First-principles data

half-Heusler ZrNiGe (F-43m), (110) surface, no spin by r2SCAN => surface energy γ 2.3 J/m^2
BaCaSn6 (P4/mmm), (001) surface by LDA => surface energy γ 0.6 J/m^2
NbNOF6 (10-10) surface (R3, No. 146) by r²SCAN+rVV10 (remark: perhaps lowered by a distortion) => surface energy γ 0.1 J/m^2
TiGe3O8 (010) surface (Cmmm, No. 65) by r2SCAN => surface energy γ 0.8 J/m^2
NiCr2GeO6 (R3), (01-12) surface by r²SCAN+U (remark: may be polar) => surface energy γ 1.7 J/m^2
Cs2TiSnW2O16As2 (101) surface (P1, No. 1) by r2SCAN => surface energy γ 0.4 J/m^2
Bi3Rh3O11 (Pn-3), (111) surface by PBEsol => surface energy γ 1.2 J/m^2
TiSi39C40 (010) surface (Pmm2, No. 25) by r2SCAN => surface energy γ 3.0 J/m^2
AlGe8As (01-15) surface (R3m, No. 160) by r²SCAN+rVV10 (remark: may be polar) => surface energy γ 1.3 J/m^2
MgZn7Te8 (F-43m), (331) surface by r²SCAN+rVV10 => surface energy γ 0.6 J/m^2
AuMg2LiAs2 (111) surface (I-42d, No. 122) by r2SCAN => surface energy γ 0.6 J/m^2
SnGaNaP2 (10-10) surface (P63mc, No. 186) by r²SCAN+rVV10 => surface energy γ 0.9 J/m^2
SnSb4As3 (001) surface (Pm, No. 6) by r2SCAN => surface energy γ 0.1 J/m^2
Au2MgO4 (100) surface (P21/c, No. 14) by r2SCAN => surface energy γ 0.3 J/m^2
ScSbTe3 (11-20) surface (R3m, No. 160) by r²SCAN+rVV10 => surface energy γ 0.6 J/m^2
cristobalite-type boron orthophosphate (112) surface by r2SCAN => surface energy γ 0.9 J/m^2
Ti2NbN4 (Cmmm), (201) surface by PBEsol => surface energy γ 1.1 J/m^2
Au5Tl3S4 (02-21) surface (R-3m, No. 166) by r2SCAN => surface energy γ 0.2 J/m^2
Zr9S2 (10-1) surface (P21/c, No. 14) by PBEsol => surface energy γ 1.8 J/m^2
Ca3GeSe4 (0001) surface (R-3m, No. 166) by r²SCAN+rVV10 => surface energy γ 0.4 J/m^2
Ni2SrSi (0001) surface (R-3m, No. 166), without spin polarization by r2SCAN => surface energy γ 1.1 J/m^2
Ga4GeAs3 (P-43m), (331) surface by r2SCAN => surface energy γ 0.7 J/m^2
ordered U2W0.5Mo0.5 (10-11) surface (P6/mmm, No. 191) by LDA => surface energy γ 2.7 J/m^2
Sn4Mn8LaCa3K4Sb4 (001) surface (P4mm, No. 99) by r2SCAN => surface energy γ 0.1 J/m^2